## As2Se3 in non-crystalline form, reaction As-Se + H2 → As-H + H-Se of one molecule with one As-Se bond, single typical site: bond length 2.45 Å, As under attack with 3 Se neighbors, departing Se with 2 As neighbors and a bond angle of 85°
r2SCAN on r2SCAN+rVV10 geometries results
remark: barely checked against measurements; a learned potential made the glass; probably about 0.2 eV too low, to judge by coupled cluster on molecules
ETS (vs. free gas + empty glass): 1.62 eV
activation barrier ΔE‡ referenced to the molecule's most stable precursor state at the bond: 1.02 eV

## perovskite-type BaTiO3 in which neodymium replaces 6 of the barium atoms and aluminum replaces 6 of the titanium atoms in 8 formula units, one quasi-random cell, stress-free, space group Ama2, pseudocubic axes a ≤ b ≤ c
PBEsol on r2SCAN+rVV10 geometries results
remark: this method missed its lab check
a-axis high-frequency permittivity ε∞: 5.06
high-frequency relative permittivity ε∞ in the b direction: 5.06
high-frequency dielectric constant along c: 5.06

## indium gallium oxide (amorphous, 1 In per 2 Ga), Ga atom (neighbours O at 1.87, 1.87, 1.87 and 1.99 Å; H at 1.78 Å; nearest metal In at 3.00 Å; 1.78 Å from the defect) at interstitial H (charge -1; as H on metal; nearest metals Ga at 1.8 Å, In at 2.0 Å, In at 2.7 Å, Ga at 3.2 Å and In at 3.4 Å)
LAK ΔSCF on r2SCAN geometries results
remark: not checked against measurements; a learned potential made the glass; usually not the lowest form at this charge; without the cell's charged background, about 0.2 eV higher per unit of positive charge
Ga 2p core-level binding energy shift relative to the Ga average in the defect-free film: -0.15 eV

## Al2SiO5 in non-crystalline form, one H2O molecule, at one cell's bottleneck, in a ring of 5 Al, 3 Si and 8 O atoms, centred 1.45 Å from the nearest atom of the undisturbed glass, closest contact H to O 1.65 Å
r2SCAN+rVV10 results
remark: a learned potential made the glass; bonds of the glass change; for the intact gas, which may also react with the glass; one of the path's saddles is unconfirmed, so the barrier may be too low; a lower path may be missing
hop length d over the migration barrier: 2.1 angstrom
maximum net displacement of a glass atom in the jump over the barrier: 1.5 angstrom
hopping barrier for that one jump from its shallower minimum, using coarser settings: 0.56 eV
Em of that single hop from its lower-energy site (coarser settings): 1.09 eV

## N atom adsorbed on Rh(111) precovered with 1.9 methylcyclopentadienyl (MeCp) groups per nm², A = 1.57 nm²
r2SCAN+rVV10//rev-vdW-DF2 results
remark: the same calculation in rev-vdW-DF2 missed its lab check on clean surfaces; the slab's lower magnetic state isn't used
formation energy relative to NH3(g) and H2(g): 0.37 eV

## corundum (Al2O3), Zn atom occupying an Al lattice site paired with a Hf atom occupying an Al lattice site, charge 0, atom: Hf with 6 O at 2.02 to 2.05 Å, part of the defect
r2SCAN ΔSCF results
remark: such values missed their lab check, which had only other elements; the frozen core may make Hf's shifts 10 to 20% too large
Hf 4f core-level binding energy shift relative to substitutional Hf on the Al site in charge state +1: -0.74 eV
Hf 4f initial-state CLS vs. Hf_Al (q = +1): -0.75 eV
core-hole screening contribution to the Hf 4f binding-energy shift with respect to substitutional Hf_Al with charge +1: 0.01 eV

## 3C-CSi (F-43m), C interstitial, 3C polytype, charge +2, D2d symmetry, local vibrational mode: the highest of 2, mainly a stretch of C-C
PBEsol at r2SCAN's lattice results
harmonic wavenumber ν̃: 1710 1/cm

## α-cristobalite SiO2(101) with 4.9 single silanols per nm², reaction Ga-O-H* + AlMe3 → Ga-O-AlMe2* + CH4 (next cycle's ligand exchange; following O-H* + GaMe3 → O-GaMe2* + CH4 and then O-GaMe2* + H2O → O-GaMe(OH)* + CH4 and then O-GaMe(OH)* + H2O → O-Ga(OH)2* + CH4; the grafted Ga is bonded to one O and one OH of the surface), 1.63 nm² cell
RPBE//r2SCAN+rVV10 results
remark: r2SCAN+rVV10 missed its lab check on barriers; the starting surface has a lower form
E(TS) − E(adsorbed reactants): 0.66 eV
TS energy relative to isolated reactants: 0.09 eV
reverse activation energy relative to the adsorbed products: 1.46 eV

## bare (0001)-oriented ruthenium surface, ordered monolayer of the sulfonic acid C10H5F17O3S (R-SO3H → RSO3* + ½ H2, R = 1H,1H,2H,2H-perfluorodecyl), Γ = 3.17 molecules nm⁻², 2/cell
rev-vdW-DF2 results
remark: this kind of calculation missed its lab check; such changes were mostly too negative
ΔΦ: -0.83 eV

## reaction O2* → 2 O* on Al/Cu-terminated θ-CuAl2(101)
r2SCAN+rVV10//rev-vdW-DF2 results
remark: the same calculation in rev-vdW-DF2 missed its lab check; it probably has a faster way to split
barrier height from the adsorbed reactant to the transition state: 0.14 eV
ETS − E(gas-phase reactant): -2.87 eV

## indium gallium oxide (amorphous, 2 In per 1 Ga), O atom (bonded to 3 In and 1 Ga; 3.06 Å from the defect) at interstitial H (charge +1; as a hydroxyl; nearest metals Ga at 2.4 Å, In at 2.6 Å, Ga at 2.9 Å, In at 2.9 Å and In at 3.1 Å)
DFT-r2SCAN results
remark: such values missed their lab check; a learned potential made the glass
oxygen-17 quadrupolar coupling C_Q: 3.13 MHz
electric field gradient asymmetry parameter: 0.30

## amorphous In-Ga-Zn oxide (In:Ga:Zn = 4:2:3), H atom (neighbours Ga at 1.59 Å (which has 3 O), In at 2.18 Å (5 O); nearest O at 2.45 and 2.55 Å) at an O vacancy holding one H (charge -1; as H on metal; the missing O was bonded to 2 In and 1 Ga; nearest metals In at 1.8 Å, In at 1.8 Å, Ga at 2.1 Å, In at 3.1 Å and Ga at 3.2 Å)
HSE06 on r2SCAN geometries results
remark: such values missed their lab check, which had only other elements; a learned potential made the glass; it may ionize in a larger cell; metals trap two of the electrons, and in HSE06 such forms are almost never as stable as charge +1
C_Q(²H): 0.079 MHz
electric field gradient asymmetry parameter: 0.06

## Si3N4 on Si(111), N atom (bonded to 1 H at 1.02 Å and 2 Si at 1.67 to 1.83 Å; 2.8 Å from the defect's centre; 1.1 Å into the amorphous Si3N4 from the interface) at an N vacancy (charge +1; 2.2 Å into the amorphous Si3N4 from the interface) in a stack
PBEsol ΔSCF on HSE06 geometries results
remark: atoms' shifts narrowly missed their lab check; one small model of the interface
N 1s BE shift (reference: mean peak position inside the amorphous Si3N4, defect absent): 1.40 eV
initial-state contribution to the N 1s core-level shift relative to the mean line position inside defect-free amorphous Si3N4: 1.69 eV
total minus initial-state N 1s BE shift, both measured from the mean line inside the amorphous Si3N4 with the defect absent: -0.29 eV

## amorphous Ga-Zn oxide (Ga:Zn = 2:1), O atom (bonded to 3 Ga at 1.88 to 1.93 Å), defect-free, quenched sample 7
DFT-r2SCAN results
remark: such values missed their lab check; a learned potential made the glass
oxygen-17 quadrupolar coupling C_Q: 5.45 MHz
electric field gradient asymmetry parameter: 0.33

## V_O near the SiO2/relaxed Si0.5Ge0.5(001) interface, distance to interface 1 = 0.0 Å, in a-SiO2, Si coordination number 2
DFT-HSE06 results
remark: one site in one model
net spin moment, q = 0: 0.00 Bohr magnetons
shortest Si-Si distance across the vacancy in charge state 0: 2.43 angstrom

## indium gallium oxide (amorphous, 1 In per 1 Ga), O atom (bonded to 2 In and 1 Ga; 3.40 Å from the defect) at an O vacancy (charge +2; the missing O was bonded to 1 In and 2 Ga; nearest metals Ga at 1.8 Å, In at 1.9 Å, Ga at 2.9 Å, Ga at 3.2 Å and In at 3.7 Å)
LAK on r2SCAN geometries results
remark: such values missed their lab check; a learned potential made the glass
oxygen-17 quadrupolar coupling C_Q: 4.47 MHz

## monoclinic (P21/c) ZrO2 with Ho on 18.8% of the cation sites and compensating vacancies on 4.69% of the O sites, stress-free, one quasi-random Zr26Ho6O61 cell
HSE06 on r2SCAN+rVV10 geometries results
remark: not checked against measurements; the polar phase is strongly distorted; a more distorted form of the stress-free polar phase is lower
total energy difference with respect to the polar Pca2_1 polymorph: -36.7 meV per formula unit

## rutile O2Sn, Ga atom occupying a Sn lattice site paired with a F atom occupying an O lattice site, charge +1, spin 1/2, about Cs symmetry, nucleus: Sn with 6 O at 2.05 to 2.09 Å, 4.86 Å from the atom with the most spin, mean of 2 alike
PBEsol on HSE06 geometries results
∫(ρ↑ − ρ↓) dV over the atom's Voronoi cell: -0.001 electrons

## amorphous multicomponent oxide with In, Ga and Zn cations in a mole ratio of 1:1:2, Zn atom (with a share of the trapped electrons; neighbours O at 1.94, 2.05 and 2.23 Å; nearest metal In at 2.68 Å; 1.95 Å from the defect) at an O vacancy with one H 4.8 Å away (charge -1; as H on metal; the missing O was bonded to 1 In and 2 Zn; the metals nearest to the vacant site are In at 1.4 Å, Zn at 2.0 Å, Zn at 2.5 Å, Zn at 3.1 Å and Zn at 3.3 Å)
DFT-r2SCAN results
remark: not checked against measurements; a learned potential made the glass; metals trap two of the electrons, and in HSE06 such forms are almost never as stable as charge +1; without the cell's charged background, about 0.2 eV higher per unit of positive charge; with the core hole its sign may differ
initial-state Zn 1s core-level binding energy shift relative to the Zn average in the defect-free film: 0.68 eV
initial-state zinc 1s core-electron binding energy minus that of the same atom without the defect: 0.56 eV

## RuAl (Pm-3m), dissolved Re, rich limits set by the pure elements or spontaneous vacancies, ignoring other compounds
PBEsol on r2SCAN geometries results
remark: the same calculation in r2SCAN missed its lab check; this route is in doubt
equilibrium activation energy for diffusion by the Ru vacancy mechanism, relative to its most stable site (Ru-rich limit): 5.54 eV
equilibrium activation energy for diffusion by the Al vacancy mechanism, relative to its most stable site (Ru-rich limit): 7.12 eV
equilibrium activation energy for diffusion by the Ru vacancy mechanism, relative to its most stable site (Al-rich limit): 2.80 eV
equilibrium activation energy for diffusion by the Al vacancy mechanism, relative to its most stable site (Al-rich limit): 9.39 eV

## BiSbTe3 (P2/m), Ti atom occupying a Sb lattice site, alloy with ordered site occupancies
DFT-HSE06 results
dNN(Ti–Te) at q = +1: 2.78 angstrom
magnitude of the Ti displacement from its lattice site for defect charge +1: 0.20 angstrom
dNN(Ti–Te) at q = 0: 2.87 angstrom
magnitude of the Ti displacement from its lattice site for defect charge 0: 0.19 angstrom

## wurtzite GaN, Au atom occupying a Ga lattice site, charge state -2, free-carrier scattering neglected, directionally averaged
PBEsol (partly with r2SCAN force constants) + T-matrix and Boltzmann transport results
remark: the same calculation in r2SCAN missed its lab check on dopants that give free carriers; the defect's scattering is probably a little low; from a small supercell, whose images affect the defect strongly; rough, as an atom is too loosely held to be harmonic
threshold defect concentration (10% decrease in lattice thermal conductivity κ_lat, 300 K): 1.9e+18 per cm³
threshold defect concentration (50% decrease in lattice thermal conductivity κ_lat, 300 K): 3.3e+19 per cm³

## polar orthorhombic (Pca21) ZrO2 with N on 1.56% of the anion sites and F on 1.56% of the anion sites, stress-free, Zr32O62NF cell, uniform polarization reversal with oxygen crossing the cation planes, through Pbcm
DFT-PBEsol results
remark: the same calculation in r2SCAN+rVV10 missed its lab check; real films switch at far lower fields
forward intrinsic coercive field (maximum-slope estimate from the switching path): 14.7 MV/cm
Ec,int from the path's maximum slope, backward direction: 14.7 MV/cm

## amorphous Y2Si2O7, one H2O molecule, at one cell's lowest site, centred 2.19 Å from the nearest atom of the undisturbed glass, closest contact H to O 1.23 Å, at rest
r2SCAN+rVV10 results
remark: a learned potential made the glass; for the intact gas, which may also react with the glass
Bader charge q_mol of the molecule: -0.03 e
largest bond distance within the molecule: 1.146 angstrom
Δr_max of the host atoms: 0.43 angstrom
strain energy of the glass network: 0.89 eV

## CO* → C* + O* on Br-precovered Mo(110) (6.2 Br atoms/nm²), A = 1.12 nm²
optB88-vdW//rev-vdW-DF2 results
remark: the same calculation in rev-vdW-DF2 missed its lab check on clean surfaces' barriers; the barrier may be too high, as the path starts above the reactants' lowest state; any barrier to entering the layer is left out
ETS − E(gas-phase reactant): -0.71 eV

## decomposition of adsorbed Al(CH3)3 to adsorbed Al(CH3)2 and CH3 over Al/Rh-terminated RhAl(110) with 15.8 preadsorbed rhodium atoms per square nanometer, A = 1.01 nm²
harmonic transition-state theory on r2SCAN+rVV10//rev-vdW-DF2 results
remark: the same calculation in rev-vdW-DF2 missed its lab check on clean surfaces' barriers; a bond is so stretched that an adsorbate may be little more than its pieces; an adsorbed state may be short-lived; it may split as it lands; only an estimate, as no saddle converged; further bonds break past the saddle
lg(k_fwd/s⁻¹) at 200 °C: 11.1
lg(k_fwd/s⁻¹) at 300 °C: 11.4
lg(k_fwd/s⁻¹) at 400 °C: 11.6

## monoclinic HfO2, vacant O site paired with an Al atom occupying a Hf lattice site, on O bonded to 3 Hf at 2.08 Å on average, magnetization 0 μB per cell at charge +1 and 1 μB per cell at charge 0
DD-r2SCAN results
remark: such values missed their lab check
vertical photoluminescence energy for electron capture at charge +1: 0.71 eV
E_opt (vertical), electron photoionization to the conduction band from charge 0: 3.11 eV

## SiO2 on a 4H-SiC(1-100) substrate, Si dangling bond (backed by three C) (charge +1; 0.6 Å into the 4H-SiC from the interface; nearest its centre are Si at 0.0 Å, O at 1.8 Å and C at 1.8 Å) in a stack
PBEsol on HSE06 geometries results
remark: atoms' shifts narrowly missed their lab check; one small model of the interface
mean initial-state Si 2p core-electron binding energy shift (ΔCEBE) induced by the defect on 3 atoms lying 3.1 Å from its centre, the lower in value of 2 classes at that radius: 0.52 eV
defect-induced Si 2p core-level binding energy shift (initial-state approximation, mean of 2 atoms at 3.1 Å from the defect centre, higher-valued of 2 groups there): 0.57 eV
defect-induced Si 2p core-level binding-energy shift without final-state effects, for an individual atom 3.2 Å from the defect centre: 1.22 eV
defect-induced C 1s core-level binding-energy shift without final-state effects, for an individual atom 3.3 Å from the defect centre: 0.51 eV
defect-induced C 1s BE shift without final-state effects (mean of 2 atoms 3.4 Å from the defect center): 0.44 eV

## amorphous In-Ga-Zn oxide (In:Ga:Zn = 1:2:1), O atom (bonded to 2 Ga and 1 Zn at 1.78 to 1.94 Å), defect-free, quenched sample 5
DFT-r2SCAN results
remark: such values missed their lab check; a learned potential made the glass
oxygen-17 quadrupolar coupling C_Q: 4.63 MHz
electric field gradient asymmetry parameter: 0.57

## clean β-Si3N4(0001) slab, C atom (bonded to 3 H and N; C-N 1.49 Å; one of 6 alike) of intact adsorbed Ti(NMe2)4, adsorption density 0.67 nm⁻²
r2SCAN on r2SCAN+rVV10 geometries results
remark: the surface is metastable, as it has a lower form; at best metastable, as a reacted form is lower
Q_Bader of C (ground state): 0.14 e
q_Bader(C) with the core hole (hole charge included): -0.87 e
adsorbate Bader electron gain in the core-hole state (overstates charge transfer): 0.19
highest minus lowest initial-state C 1s core-level shift (CLS) among like atoms: 0.70 eV

## β-Ga2O3, In atom occupying a Ga lattice site paired with a Fe atom occupying a Ga lattice site, charge 0, spin 5/2, on the Ga site with 6 O at a mean 2.00 Å and the Ga site with 6 O at a mean 2.00 Å, about C1 symmetry, nucleus: O with 3 Ga at 1.86 to 2.07 Å and 1 Fe at 2.10 Å, 2.1 Å from the atom with the most spin
DFT-HSE06 results
PAW-sphere p spin population of the atom: 0.057 electrons

## gas-phase dissociative ionization e⁻ + SbCl2(OSiMe3) → SbCl(OSiMe3) + Cl⁺ + 2 e⁻
PBE0-D3(BJ)//ωB97X-D3(BJ) results
remark: not checked against measurements
thermochemical onset at 0 K: 16.50 eV